DFT (PBEsol) gives the [1-10] step on the (110) surface of molybdenum disilicide (C11b structure, unreconstructed, one layer high, from the vicinal (3 3 -2) surface with terraces 11.7 Å wide, second lowest-energy edge termination in PBEsol at midway chemical potentials, whose least coordinated atom is Si with 5 neighbours, stoichiometric) a reduction in step energy per period due to relaxation of 200 meV, a total coordination deficit per step period relative to the terraces (r_cut = 3.13 Å) of 4, a periodicity L along the step direction of 4.51 Å and a step height of 2.26 Å.